PBEsol gives diffusion of the pair of substitutional Cu and a vacancy on Ni sites along the Σ9 (221)[1-10] symmetric tilt grain boundary in CsCl-type NiAl (remark: not checked against measurements; a path might leave an antisite behind; a lower path may exist) an activation energy for migration along [11-4] of 2.72 eV, an excess migration barrier over bulk for the easiest direction of -0.57 eV and a migration barrier in the easiest direction minus the bulk's, plus the segregation energy of -1.13 eV.
ωB97M-V/SMD//B3LYP-D4 gives the aqueous-phase oxidation of Cd(OH)(H2O)2-TeH (a model cluster for CdTe) with Br2 at the Cd-Te bond (3 further explicit waters, etchant at 1 mol/L, multistep oxidation) (remark: this method missed its lab check; no saddle was found, so a constrained structure stands in for it; a structure keeps a stray imaginary mode; includes the metal's uptake of water; the metal may hold too few waters) a ΔE_elec of TS1 (Te-Br formation) vs. separated reactants of -64.8 kJ mol⁻¹, an electronic energy change from the separated reactants to the second transition state, in which the Br–Br bond is cleaved of -174.9 kJ mol⁻¹ and a ΔEel(TS3, Te–Br formation) vs. separated reactants of -199.7 kJ mol⁻¹.
r2SCAN gives diffusion of Ga-site Y via Ga vacancies in zinc-blende GaP (path: the lowest for long-range travel, charge -3) (remark: not checked against measurements) an activation energy for migration under hydrostatic strain, volume change -1.5% of 2.531 eV, an activation energy for migration under hydrostatic strain, volume change +1.5% of 2.524 eV, an activation energy for migration in the most favorable orientation, (001) biaxial strain of -2% of 2.486 eV, an activation energy for migration in the most favorable orientation, (001) biaxial strain of +2% of 2.446 eV, an Em under [110] uniaxial stress at -1% strain (most favourable orientation) of 2.514 eV and an Em under [110] uniaxial stress at +1% strain (most favourable orientation) of 2.519 eV.
r2SCAN+rVV10//rev-vdW-DF2 predicts that AlCl3 adsorbed on the CH2CHCH2-precovered (3.0 nm⁻²), Al/Rh-terminated RhAl(110) surface (1.01 nm² cell) (remark: the same calculation in rev-vdW-DF2 missed its lab check on clean surfaces) has an adsorption energy (negative values indicate binding) of -2.56 eV.
r2SCAN+rVV10 predicts that the etch step (*Si)(*SiH)2Si• + CCl4(g) → (*Si)(*SiH)2SiCl + CCl3(g) (the dangling bond taking Cl from CCl4) on slab of Si(110) whose top-layer atoms are each capped with one H (1.25 nm² cell) (remark: this method missed its lab check on barriers; no saddle was found; semilocal DFT tends to lower or remove radicals' barriers; the barrier from the intact adsorbed state is unknown) has a ΔE‡ relative to the initial state of the path of 0.00 eV and an overall energy barrier (largest increase from any state to a subsequent one, including desorption) of 0.29 eV.
r2SCAN+rVV10//rev-vdW-DF2 gives the surface reaction SiF4_ad → SiF3_ad + F_ad on Si-terminated TaSi2(10-12) in the presence of 3.9 coadsorbed Cl per nm² (1.53 nm² cell) (remark: the same calculation in rev-vdW-DF2 missed its lab check on clean surfaces' barriers) an Ea from the adsorbed reactant of 0.53 eV, an Ea of the reverse step, with the products adsorbed apart as the reference of 1.01 eV, a transition-state energy referenced to the vapor-phase reactant of 0.21 eV and an ETS(covered) − ETS(clean), both relative to the gas phase of -0.19 eV.
LAK ΔSCF on r2SCAN geometries predicts that a metal with a share of the trapped electrons at an O vacancy holding one H (charge -1; with two electrons trapped on metals) in amorphous InGaZnO4 (cooled at 3 K/ps) (remark: not checked against measurements; a learned potential made the glass; without the cell's charged background, about 0.2 eV higher per unit of positive charge; some sites may ionize in a larger cell; some sites include a lasting rearrangement of the glass; most sites are probably less stable than at charge +1) has a mean In 3d core-level binding-energy shift over the 6 sites bonded to 3 O (relative to the In mean in the defect-free film) of -0.27 eV, a mean In 3d core-level binding-energy shift over the 6 sites bonded to 4 O (relative to the In mean in the defect-free film) of -0.43 eV and a mean In 3d core-level binding-energy shift over the 6 sites bonded to 5 O (relative to the In mean in the defect-free film) of -0.42 eV.
HSE06 gives Si dangling bond with two Si and one O back bonds near the Si(001)/HfSiO4 interface (0.7 Å into the Si from interface 1, the upper (001) face of Si against HfSiO4, total charge -1, reaction: Si-H + H in a bond of the channel → bare Si + H2) (remark: one path at one site in one model; the bonds that change differ from those named; this method missed its lab check) an energy of the transition state relative to the neutral dangling bond alone, H2 in the gas and an electron at the conduction edge of Si of 0.50 eV and an energy of the final state relative to the neutral dangling bond alone, H2 in the gas and an electron at the conduction edge of Si of 0.30 eV.
PBEsol with a finer k-mesh on r2SCAN+rVV10 geometries gives a shorted capacitor of polar (Pca21) HfO2 (111) between V(111) electrodes (6 cation planes thick, bcc V strained to fit the film, abrupt single-domain model, polarization counted from cubic fluorite) (remark: the same calculation in r2SCAN+rVV10 missed its lab check; an electrode reconstructed; includes any change in the interface's bonding) an n-type SBH difference between polarization states (away from minus toward the electrode) of -0.15 eV.
r2SCAN with HSE06 band edges gives Cu on the Ti site in tetragonal perovskite TiBaO3 (in the growth that favours it most, with chemical potentials relative to the elements of -0.47 eV for Cu and -8.88 eV for Ti) (remark: the perfect host is probably unstable at 0 K; not checked against measurements) a formation energy (charge 0, Fermi level at VBM) of 1.98 eV and a defect formation enthalpy with the Fermi energy at midgap of 0.19 eV.
r2SCAN+rVV10 predicts that one H2O molecule in vitreous Y2Si2O7 (at one cell's bottleneck, in a ring of 3 Y, 3 Si and 6 O atoms, centred 1.67 Å from the nearest atom of the undisturbed glass, closest contact H to O 1.72 Å, at the transition state) (remark: a learned potential made the glass; for the intact gas, which may also react with the glass; a lower path may be missing) has a highest harmonic vibrational wavenumber of the guest in the rigid glass of 3750 cm⁻¹, a harmonic vibrational frequency of the guest's 2nd highest mode with the glass atoms frozen of 3400 cm⁻¹, a rigid-host harmonic frequency ω of guest mode 3 (in descending order of frequency) of 1610 cm⁻¹, a 4th highest harmonic vibrational wavenumber of the guest in the rigid glass of 760 cm⁻¹, a 5th highest harmonic vibrational wavenumber of the guest in the rigid glass of 700 cm⁻¹ and a 6th highest harmonic vibrational wavenumber of the guest in the rigid glass of 460 cm⁻¹.
rev-vdW-DF2 gives the reaction 9/4 Pt(s) + O3(g) → 3/4 Pt3O4(s) (remark: not checked against measurements) a ΔE_elec of reaction of -4.14 eV, a Gibbs free energy of reaction at 200 °C and 1 bar partial pressure of each gas of -3.08 eV, a Gibbs free energy of reaction at 300 °C and 1 bar partial pressure of each gas of -2.87 eV and a Gibbs free energy of reaction at 400 °C and 1 bar partial pressure of each gas of -2.67 eV.
r2SCAN+rVV10 predicts that Al(111) with Zr in a quarter of its top layer (remark: the added element's arrangement is assumed) has an εd − EF of surface-layer Zr of 1.21 eV.
PBEsol on HSE06 geometries predicts that C on the O site complexed with F on the O site in ZrHfO4 (Pc) (polar orthorhombic phase, Hf and Zr in alternate (001) planes, charge -2, spin 1/2, on the O site with 1 Hf and 2 Zr at a mean 2.11 Å and the O site with 2 Hf and 2 Zr at a mean 2.19 Å, about C1 symmetry, nucleus: Zr with 7 O at 2.08 to 2.22 Å, 3.31 Å from the atom with the most spin) (remark: not checked against measurements) has a quadrupolar coupling constant of ⁹¹Zr of 15.6 MHz.
B3LYP-D4/C-PCM predicts that the first intermediate species in the splitting of the Ga–Sb linkage of Ga(OH)2(H2O)–SbH2 (a molecular cluster model of GaSb) by HBr attack in water (3 further explicit waters, etchant at 1 mol/L, its parts already together, a path on which the metal first binds the new group; at this point: with the bond whole and a new group other than water on the metal) has a Ga–Sb(leaving group) distance of 2.626 Å, a d(Ga–Br) of the new bond of 2.420 Å and an angle between the newly bound group and the leaving group at the reaction center of 118 degrees.
harmonic transition-state theory on RPBE//rev-vdW-DF2 gives the reaction Hf(CH3O)(MeCp)2(CH3)* → Hf(CH3O)(MeCp)2* + CH3* on Si-terminated HfSi(210) (axes b < c < a) a log10 of the reverse rate constant in s⁻¹ at 300 °C, per site at unit coverages of 5.7 and a log10 of the probability of reaction per surface impingement from the gas at 300 °C of -17.5.